RPBE on r2SCAN geometries predicts that zinc diffusion via vacancies in Ta2AlC [P6_3/mmc, #194] (on the Al sublattice, in a pair with one Al vacancy) (remark: the same calculation in r2SCAN missed its lab check) has an activation energy of diffusion at a fixed vacancy concentration of 0.69 eV.

optB86b-vdW on r2SCAN geometries predicts that K migration by the vacancy mechanism in RhAl [Pm-3m] (on Rh's site, paired with a vacancy of Rh) (remark: the same calculation in r2SCAN missed its lab check; may not be converged with the cell's size; an upper bound) has an activation energy of diffusion at a fixed vacancy concentration of 2.91 eV.

optB86b-vdW on r2SCAN geometries gives iridium diffusion via vacancies in Mo2C [Pbcn, #60] (on the Mo site, paired with a V_Mo, axes a < c < b) (remark: the same calculation in r2SCAN missed its lab check) an activation energy of diffusion at a fixed vacancy concentration of 2.26 eV.

optB86b-vdW on r2SCAN geometries gives Ge migration by the vacancy mechanism in Ti2CN [I41/amd] (an ordered alloy, on Ti's site, paired with a vacancy of Ti) (remark: the same calculation in r2SCAN missed its lab check) an activation energy of diffusion at a fixed vacancy concentration of 3.71 eV.